Computed values

At the ωB97M-V//ωB97X-D3(BJ) level, the dissociation of ScCl2(NCO)⁺ into ScCl2⁺ and NCO in the gas phase (remark: not checked against measurements) shows a dissociation energy at 0 K of 1.68 eV.
At the one-shot HSE06 on r2SCAN+rVV10 orbitals and geometries level, a slab model of the orthorhombic Pca21 Hf0.5Zr0.5O2 (101) surface (free-standing, 8 cation layers) (polar axis c, Hf and Zr in alternate planes, with 1 H2O taken up on each face per 37 Å² cell) (remark: not checked against measurements; it may have no barrier to the lower form; sensitive to the arrangement of H; only metastable) shows a change in ionisation energy from the bare film (from the bulk band edge, mean of both faces) of 0.27 eV.
At the DFT-HSE06 level, Re_W + H adatom pair in a suspended 2H-WSe2 monolayer (remark: the same atoms are lower as another defect; a hybrid suits the metal reservoir poorly; a lower bound, as the guest's own compounds aren't counted; not checked against measurements) shows a formation energy when neutral (W-rich, with Re from hcp Re and H from H2 gas) of 2.51 eV and a formation energy when neutral (Se-rich, with Re from hcp Re and H from H2 gas) of 0.56 eV.
At the harmonic transition-state theory on rev-vdW-DF2 level, the reaction Al(CH3)3* → Al(CH3)2* + CH3* on Mo(110) precovered with 7.1 CH3 per nm² (1.12 nm² cell) (remark: this method missed its lab check on clean surfaces' barriers; the layer rearranges into a higher form than its reference, and a lower one may exist; getting through the layer probably has a higher barrier; may be too fast, as any rise to the separated fragments isn't counted) shows a log10 of the forward rate constant in s⁻¹ (200 °C) of 2.7, a log10 of the forward rate constant in s⁻¹ (300 °C) of 4.0, a log10 of the forward rate constant in s⁻¹ (400 °C) of 4.9 and a log10 of the reaction probability per collision from the gas (300 °C, if the layer doesn't block it) of -8.6.
At the harmonic transition-state theory on RPBE//rev-vdW-DF2 level, C2H2* dissociation to 2 CH* on the Al/Co termination of CoAl(110) shows a log10 of the forward rate constant in s⁻¹ (200 °C) of -3.7, a log10 of the forward rate constant in s⁻¹ (300 °C) of -0.8, a log10 of the forward rate constant in s⁻¹ (400 °C) of 1.3, a log10 of the backward rate constant in s⁻¹ (300 °C, per site at unit coverages) of 0.5 and a log10 of the reaction probability per collision from the gas (300 °C) of 0.0.
At the ωB97M-V/SMD//B3LYP-D4 level, the aqueous Y(OH)2(H2O)-OY(OH)2(H2O) + H3PO4 reaction (Y–O cleavage, Y2O3 cluster model) (3 further explicit waters, etchant at 1 mol/L, a path on which the metal first binds the new group) (remark: this method missed its lab check; no saddle was found, so a constrained structure stands in for it; includes the metal's uptake of water; the metal may hold too few waters; forms with a further bridge, which can be much lower, were left out) shows an electronic energy of the first transition state relative to the separated reactants (Y-O forms) of -214.1 kJ/mol.
According to DFT-HSE06, an aluminum interstitial defect (Al(i)) in rhombohedral BTO (remark: a lower state may be missing; this method missed its lab check on levels) has an emission width at 300 K (hole capture at charge +2) of 0.74 eV.
At the ωB97M-V//ωB97X-D3(BJ) level, gaseous WCl4(SMe2) (name: tetrachloro(dimethyl sulfide)tungsten) (remark: not checked against measurements) shows an adiabatic ionization energy of 7.66 eV.
At the r2SCAN with HSE06 band edges level, a boron interstitial defect (B(i)) in 2H-aluminum nitride (in the growth that favours it most, with chemical potentials relative to the elements of 0 eV for B) (remark: a lower state may be missing; not checked against measurements) shows a formation energy with Fermi level at valence band top (charge +2) of -0.16 eV, a formation energy with Fermi level at valence band top (charge +1) of 2.47 eV, a formation energy with Fermi level at valence band top (charge 0) of 6.48 eV, a formation energy with Fermi level at valence band top (charge -1) of 10.97 eV, a formation energy with Fermi level at valence band top (charge -2) of 16.09 eV and a formation energy with Fermi level in mid gap of 5.27 eV.
At the DFT-PBEsol level, perovskite SrTiO3 with 1 Ga substituting for Ti and 1 H interstitial per 4 formula units (lowest arrangement found, stress-free, space group Pm, pseudocubic axes a ≤ b ≤ c) (remark: the same calculation in PBEsol on the r2SCAN+rVV10 structure missed its lab check) shows an optical permittivity along a of 5.47, an optical permittivity along b of 5.50 and an optical permittivity along c of 5.17.
According to PBEsol ΔSCF on r2SCAN+rVV10 geometries, a surface Cu atom (bonded to 9 Cu, and to Cl of the adsorbate; level with the adsorbate-free surface's top heavy atom; one of 9 alike) beside the adsorbed product of the step MoCl3* → MoCl2* + Cl* (earlier: MoCl5 dissociates at its bond to Cl, then the fragment gives Cl to the face) on bare Cu(111) (coverage 1.14 per nm²) (remark: its lab check passed, but had no case like this; the product may have lower forms) has a core-level Cu 2p3/2 binding energy (from the Fermi level, calibrated to one measured line) of 932.64 eV and a core-level Cu 2p3/2 binding-energy shift (relative to the substrate's own line) of -0.17 eV.
At the LC-ωPBE-D3(BJ)/SMD//B3LYP-D4 level, the Si(NH2)3-N(SiH3)2 + NH3 reaction in water (Si–N bond breaking, silicon nitride cluster model) (3 further explicit waters, etchant at 1 mol/L, associative path) (remark: this method missed its lab check; the change with temperature is unreliable; ωB97M-V's Si-N barriers are far below those from measured etch rates) shows a log10 of the Eyring rate per bond in s⁻¹ (80 °C, 1 mol/L of etchant) of -6.5.